Computed values

[vdW-DF2] CuS₂Y [#115] (remark: without LO-TO splitting): highest Γ-point phonon frequency = 299 1/cm
[PET-OMat-S (machine-learned potential)] CuIrSr₂ [#160] (remark: without LO-TO splitting): highest Γ-point phonon frequency = 218 1/cm